Calculated properties

Crystal; Case; Theory; Remark; Result
a-InZnO (In:Zn = 2:1); In atom (bonded to 6 O at 2.12 to 2.26 Å), quenched sample no. 3, free of defects; r2SCAN with semicore states; "such values missed their lab check, which had only other elements; a learned potential made the glass"; ¹¹⁵In quadrupolar coupling constant C_Q -58 MHz
a-InZnO (In:Zn = 1:3); In atom (bonded to 6 O at 2.05 to 2.47 Å), quenched sample no. 5, free of defects; r2SCAN with semicore states; "such values missed their lab check, which had only other elements; a learned potential made the glass"; ¹¹⁵In quadrupolar coupling constant C_Q -365 MHz
amorphous InGaZnO_x (In/Ga/Zn molar ratio 1/1/2); "In atom (bonded to 4 O; 3.74 Å from the defect) at an O vacancy (charge +2; the missing O was bonded to 2 Ga and 1 Zn; nearest metals Zn at 2.6 Å, Ga at 2.9 Å, Ga at 3.0 Å, Zn at 3.1 Å and Zn at 3.2 Å)"; LAK on r2SCAN geometries; "such values missed their lab check, which had only other elements; a learned potential made the glass; includes a lasting rearrangement of the glass"; ¹¹⁵In quadrupolar coupling constant C_Q 260 MHz
a-InGaO (In:Ga = 2:1); In atom (bonded to 6 O at 2.12 to 2.57 Å), quenched sample no. 4, free of defects; r2SCAN with semicore states; "such values missed their lab check, which had only other elements; a learned potential made the glass"; ¹¹⁵In quadrupolar coupling constant C_Q 200 MHz
a-InZnO (In:Zn = 1:2); "In atom (bonded to 6 O; 3.65 Å from the defect) at interstitial H (charge -1; as a hydroxyl; nearest metals Zn at 2.3 Å, Zn at 2.5 Å, In at 2.6 Å, In at 2.6 Å and In at 2.8 Å)"; LAK on r2SCAN geometries; "such values missed their lab check, which had only other elements; a learned potential made the glass; it may ionize in a larger cell; metals trap two of the electrons, and in HSE06 such forms are almost never as stable as charge +1; includes a lasting rearrangement of the glass"; ¹¹⁵In quadrupolar coupling constant C_Q 100 MHz
a-InZnO (In:Zn = 1:1); "In atom (bonded to 5 O; 3.91 Å from the defect) at an O vacancy with one H 2.0 Å away (charge -1; as H on metal; the missing O was bonded to 1 In and 3 Zn; the metals nearest to the vacant site are In at 1.6 Å, Zn at 1.9 Å, Zn at 2.1 Å, Zn at 2.6 Å and Zn at 3.3 Å)"; DFT-r2SCAN; "such values missed their lab check, which had only other elements; a learned potential made the glass; it may ionize in a larger cell; metals trap two of the electrons, and in HSE06 such forms are almost never as stable as charge +1"; "¹¹⁵In quadrupolar coupling constant C_Q -243 MHz; EFG tensor asymmetry 0.83"
amorphous InGaZnO_x (In/Ga/Zn molar ratio 4/1/1); "In atom (bonded to 6 O; 3.98 Å from the defect) at an O vacancy (charge +2; the missing O was bonded to 4 In; nearest metals In at 2.2 Å, In at 2.5 Å, In at 2.5 Å, In at 2.6 Å and In at 3.1 Å)"; HSE06 on r2SCAN geometries; "such values missed their lab check, which had only other elements; a learned potential made the glass"; ¹¹⁵In quadrupolar coupling constant C_Q -305 MHz
a-InGaO (In:Ga = 1:2); "In atom (bonded to 6 O; 3.99 Å from the defect) at interstitial H (charge +1; as a hydroxyl; nearest metals Ga at 2.2 Å, Ga at 2.4 Å, Ga at 2.7 Å, Ga at 2.7 Å and Ga at 2.8 Å)"; HSE06 on r2SCAN geometries; "such values missed their lab check, which had only other elements; a learned potential made the glass; includes a lasting rearrangement of the glass"; ¹¹⁵In quadrupolar coupling constant C_Q -287 MHz
amorphous InGaZnO_x (In/Ga/Zn molar ratio 2/1/1); "In atom (bonded to 6 O; 3.44 Å from the defect) at an O vacancy with one H 3.7 Å away (charge -1; as H on metal; the missing O was bonded to 1 In, 1 Ga and 1 Zn; the metals nearest to the vacant site are In at 2.2 Å, In at 2.6 Å, Ga at 3.3 Å, Zn at 3.6 Å and Ga at 3.8 Å)"; DFT-r2SCAN; "such values missed their lab check, which had only other elements; a learned potential made the glass; it may ionize in a larger cell; metals trap two of the electrons, and in HSE06 such forms are almost never as stable as charge +1; includes a lasting rearrangement of the glass"; "¹¹⁵In quadrupolar coupling constant C_Q -137 MHz; EFG tensor asymmetry 0.46"
amorphous InGaZnO_x (In/Ga/Zn molar ratio 2/1/2); "In atom (bonded to 5 O; 2.76 Å from the defect) at interstitial H (charge +1; as a hydroxyl; nearest metals Zn at 2.5 Å, In at 2.7 Å, Zn at 2.7 Å, In at 2.8 Å and In at 3.5 Å)"; HSE06 on r2SCAN geometries; "such values missed their lab check, which had only other elements; a learned potential made the glass; includes a lasting rearrangement of the glass"; ¹¹⁵In quadrupolar coupling constant C_Q -76 MHz
amorphous InGaZnO_x (In/Ga/Zn molar ratio 10/1/1); "In atom (bonded to 5 O; 2.88 Å from the defect) at an O vacancy (charge +2; the missing O was bonded to 2 In and 1 Zn; nearest metals Zn at 2.2 Å, In at 2.3 Å, In at 2.9 Å, Ga at 3.0 Å and In at 3.6 Å)"; HSE06 on r2SCAN geometries; "such values missed their lab check, which had only other elements; a learned potential made the glass"; ¹¹⁵In quadrupolar coupling constant C_Q 400 MHz
amorphous InGaZnO_x (In/Ga/Zn molar ratio 3/1/1); "In atom (bonded to 6 O; 3.85 Å from the defect) at interstitial H (charge -1; as H on metal; nearest metals In at 1.8 Å, In at 2.2 Å, In at 2.8 Å, Ga at 3.6 Å and In at 3.6 Å)"; DFT-r2SCAN; "such values missed their lab check, which had only other elements; a learned potential made the glass; the structure isn't a minimum in HSE06; usually not the lowest form at this charge; includes a lasting rearrangement of the glass"; "¹¹⁵In quadrupolar coupling constant C_Q 138 MHz; EFG tensor asymmetry 0.29"
a-InZnO (In:Zn = 5:1); "In atom (bonded to 6 O; 3.76 Å from the defect) at interstitial H (charge +1; as a hydroxyl; nearest metals Zn at 2.4 Å, In at 2.7 Å, In at 2.8 Å, In at 3.0 Å and In at 3.5 Å)"; HSE06 on r2SCAN geometries; "such values missed their lab check, which had only other elements; a learned potential made the glass"; ¹¹⁵In quadrupolar coupling constant C_Q -296 MHz
amorphous InGaZnO_x (In/Ga/Zn molar ratio 3/1/2); "In atom (bonded to 6 O; 2.98 Å from the defect) at interstitial H (charge -1; as a hydroxyl; nearest metals Ga at 2.3 Å, In at 2.6 Å, In at 2.8 Å, In at 2.8 Å and Ga at 3.0 Å)"; DFT-r2SCAN; "such values missed their lab check, which had only other elements; a learned potential made the glass; it may ionize in a larger cell; metals trap two of the electrons, and in HSE06 such forms are almost never as stable as charge +1"; "¹¹⁵In quadrupolar coupling constant C_Q 187 MHz; EFG tensor asymmetry 0.72"
a-InGaO (In:Ga = 3:1); "In atom (bonded to 5 O; 3.38 Å from the defect) at an O vacancy holding one H (charge +1; as H on metal; the missing O was bonded to 3 In and 1 Ga; nearest metals In at 2.1 Å, Ga at 2.2 Å, In at 2.2 Å, In at 2.5 Å and In at 3.4 Å)"; DFT-r2SCAN; "such values missed their lab check, which had only other elements; a learned potential made the glass"; "¹¹⁵In quadrupolar coupling constant C_Q 289 MHz; EFG tensor asymmetry 0.60"
In2O3 with an amorphous structure; "In atom (bonded to 6 O; 2.73 Å from the defect) (the higher in coupling of 2 such) at interstitial H (charge -1; as a hydroxyl; nearest metals In at 2.6 Å, In at 2.7 Å, In at 2.7 Å, In at 2.7 Å and In at 2.9 Å)"; HSE06 on r2SCAN geometries; "such values missed their lab check, which had only other elements; a learned potential made the glass; it may ionize in a larger cell; metals trap two of the electrons, and in HSE06 such forms are almost never as stable as charge +1"; ¹¹⁵In quadrupolar coupling constant C_Q 205 MHz
a-InGaZnO4 obtained at a quenching rate of 270 K ps⁻¹; "In atom (bonded to 5 O and 1 H; to 6 O without the defect; 2.02 Å from the defect) at an O vacancy with one H 3.6 Å away (charge -1; as H on metal; the missing O was bonded to 2 In and 1 Ga; the metals nearest to the vacant site are Zn at 1.5 Å, In at 1.9 Å, Zn at 2.1 Å, Zn at 2.6 Å and Ga at 3.0 Å)"; HSE06 on r2SCAN geometries; "such values missed their lab check, which had only other elements; a learned potential made the glass; metals trap two of the electrons, and in HSE06 such forms are almost never as stable as charge +1; includes a lasting rearrangement of the glass"; ¹¹⁵In quadrupolar coupling constant C_Q 202 MHz
a-InGaO (In:Ga = 1:1); "In atom (bonded to 5 O; 3.62 Å from the defect) at interstitial H (charge +1; as a hydroxyl; nearest metals Ga at 2.4 Å, Ga at 2.5 Å, Ga at 2.5 Å, Ga at 2.6 Å and In at 3.2 Å)"; LAK on r2SCAN geometries; "such values missed their lab check, which had only other elements; a learned potential made the glass"; ¹¹⁵In quadrupolar coupling constant C_Q 176 MHz
amorphous In-Ga-Zn oxide (In:Ga:Zn = 3:2:1); "In atom (bonded to 5 O; to 6 O without the defect; 2.57 Å from the defect) at an O vacancy holding one H (charge +1; as H on metal; the missing O was bonded to 2 In and 2 Ga; nearest metals Ga at 1.8 Å, Ga at 2.1 Å, In at 2.5 Å, In at 2.6 Å and In at 3.6 Å)"; LAK on r2SCAN geometries; "such values missed their lab check, which had only other elements; a learned potential made the glass"; ¹¹⁵In quadrupolar coupling constant C_Q 345 MHz
amorphous InGaZnO_x (In/Ga/Zn molar ratio 2/1/3); In atom (bonded to 6 O at 2.11 to 2.29 Å), quenched sample no. 5, free of defects; r2SCAN with semicore states; "such values missed their lab check, which had only other elements; a learned potential made the glass"; ¹¹⁵In quadrupolar coupling constant C_Q -186 MHz
a-InZnO (In:Zn = 1:5); "In atom (bonded to 6 O; 3.59 Å from the defect) at an O vacancy (charge +2; the missing O was bonded to 4 Zn; nearest metals Zn at 2.2 Å, Zn at 2.2 Å, Zn at 2.3 Å, Zn at 2.6 Å and In at 2.9 Å)"; HSE06 on r2SCAN geometries; "such values missed their lab check, which had only other elements; a learned potential made the glass"; ¹¹⁵In quadrupolar coupling constant C_Q -119 MHz
amorphous In-Ga-Zn oxide (In:Ga:Zn = 5:1:3); "In atom (bonded to 6 O; 3.36 Å from the defect) at an O vacancy (charge +2; the missing O was bonded to 1 In, 1 Ga and 1 Zn; nearest metals Ga at 1.8 Å, Zn at 2.1 Å, In at 2.4 Å, Zn at 3.3 Å and In at 3.4 Å)"; LAK on r2SCAN geometries; "such values missed their lab check, which had only other elements; a learned potential made the glass"; ¹¹⁵In quadrupolar coupling constant C_Q 207 MHz
amorphous InGaZnO_x (In/Ga/Zn molar ratio 2/3/1); "In atom (bonded to 5 O; 2.85 Å from the defect) at an O vacancy holding one H (charge -1; as H on metal; the missing O was bonded to 2 In, 1 Ga and 1 Zn; nearest metals In at 1.7 Å, Zn at 2.2 Å, Ga at 2.3 Å, In at 3.1 Å and Ga at 3.4 Å)"; HSE06 on r2SCAN geometries; "such values missed their lab check, which had only other elements; a learned potential made the glass; it may ionize in a larger cell; metals trap two of the electrons, and in HSE06 such forms are almost never as stable as charge +1"; ¹¹⁵In quadrupolar coupling constant C_Q -229 MHz
amorphous InGaZnO_x (In/Ga/Zn molar ratio 5/1/6); "In atom (with a share of the trapped electrons; neighbours O at 2.14, 2.19, 2.23 and 2.35 Å; nearest metal Zn at 2.53 Å; 2.51 Å from the defect) at interstitial H (charge -1; as a hydroxyl; nearest metals Zn at 2.3 Å, Zn at 2.4 Å, Zn at 2.5 Å, In at 2.5 Å and Zn at 2.8 Å)"; LAK on r2SCAN geometries; "such values missed their lab check, which had only other elements; a learned potential made the glass; it may ionize in a larger cell; metals trap two of the electrons, and in HSE06 such forms are almost never as stable as charge +1"; "¹¹⁵In quadrupolar coupling constant C_Q -383 MHz; EFG tensor asymmetry 0.68"